Calculated properties

crystal; symmetry; system; method; remark; result
Sr2Zn3InGe4; #115; point defect Si_Ge (site 3 of 3), x_Si = 12.5%; MN15-L; doubtful: the k-mesh, or the interpolation on it, may be too coarse; DOS within ~0.4 eV of E_F 0.166 states/eV per atom
GaAl5As3Sb3; Pm; neutral Sb vacancy (site 3 of 3), 24-atom cell; MGGAC; -; "calculated largest E_g near the Fermi energy 0.209 eV; calculated gap between the highest occupied and lowest unoccupied levels 0.000 eV"
Ru2CoNi3Al6; P3m1; neutral Co vacancy, 48-atom cell, from the pure elements; r2SCAN; -; formation energy E_f 1.15 eV
antiperovskite Sr3SnO; #221; -; PBEsol; -; "Voigt–Reuss–Hill shear modulus 38.26 GPa; E_VRH 91.06 GPa; C11 94.81 GPa; C12 26.02 GPa; C44 41.08 GPa; Voigt-Reuss-Hill Poisson ratio ν_VRH 0.190"
layered perovskite Sr2RuO4; #139; point defect Rh_Ru, on 1 of 5 sublattice sites; r2SCAN; -; "unit-cell edge length a 3.902 Å; cell parameter along the c axis 12.63 Å; average bond length at the dopant site (6 nearest neighbors) 2.011 Å; ΔV/V (per-atom volumes) 1.364 %"
cubic Mg2Ge; -; point defect Ir_Mg, on 1 of 32 sublattice sites; vdW-DF2; doubtful: the moment doesn't fit the electron count, so bands are partly filled on this k-mesh; "net spin magnetization integrated over the cell 1.815 Bohr magnetons; maximum local spin moment 0.653 Bohr magnetons"
LiZn2AlO4; #121; point defect Si_Al, on 1 of 5 sublattice sites; r2SCAN+rVV10; doubtful; energy of substitution 1.61 eV
Rb2PdBrCl2I; #38; -; LAK; doubtful; harmonic mean of the directional hole effective masses 1.764 m_e
V5Al3; I4/mmm; -; PBEsol; doubtful: the cell is unstable against strain in DFT; "C11 167.2 GPa; C12 201.5 GPa; C13 115.6 GPa; C33 276.4 GPa; C44 98.36 GPa"
Mo2AsS2; #11; -; r2SCAN+rVV10; -; average volume per atom 17.0 Å3/atom
ordered TaW0.5Mo0.5; #216; -; OFR2; -; DOS within ~0.4 eV of E_F 0.746 states/eV per atom
SrMn2F6(10-11) slab; #162; 7.0 Å thick; r2SCAN+rVV10; -; total magnetic moment per atom 1.11 μB/atom
WMo5Co7; #160; point defect Nb_W, on 1 of 4 sublattice sites; r2SCAN; -; "DOS within ~0.4 eV of E_F 1.061 states/eV per atom; DOS spin polarization near E_F -21.41 %; maximum local spin moment 1.871 Bohr magnetons"
Co3PdNi; R3m; Fe substituting for Co (next to 9 Co and 3 Ni), 16.7% Fe; r2SCAN-L; doubtful: differences from other cells or methods may come from unequal k-meshes, smearings or other settings; net spin magnetization integrated over the cell 13.15 Bohr magnetons
Pt3Ag; R-3m; (11-20) surface, 8.3 Å film; PET-OMat-S (machine-learned potential); -; E_surf 1.68 J m⁻²
Hf3Zr3NiBi2; #157; neutral point defect Vac_Hf, relative to the pure elements, supercell of 27 atoms; PBEsol; -; formation energy E_f 2.87 eV
V2Mo2Ge3Si5; #38; point defect Mn_V (next to 3 Ge and 7 Si), on 1 of 6 sublattice sites; LDA; doubtful: it includes the strain energy of another functional's geometry; energy of substitution 0.49 eV
K2Na2HgAs2(11-20) slab; #166; 10.6 Å thick; HSE06; -; calculated band gap 1.16 eV
Cd3ZnSe3Te(010) slab; #8; 8.6 Å thick; PBEsol; -; EA 4.07 eV
Co3Si; I4/mcm; (101) surface, 4.0 Å film; HSE06; doubtful: it includes the strain energy of another functional's geometry; E_surf 1.47 J m⁻²
ScAg8Zn2; #12; -; HSE06; -; calculated band gap 0.00 eV
ordered GaSe0.75S0.25; #8; -; PET-MAD-S 1.6+D3(BJ) (machine-learned potential); -; ΔE_mix vs. P-6m2 GaSe and P-6m2 GaS 6.314 meV atom⁻¹
TlNbOF4; #5; point defect Ge_Nb, on 1 of 4 sublattice sites; AM05; -; "net spin magnetization integrated over the cell 1 Bohr magnetons; maximum local spin moment 0.825 Bohr magnetons"
Sr2TaNbN2O4; #79; -; PBEsol; -; formation enthalpy -2.45 eV per atom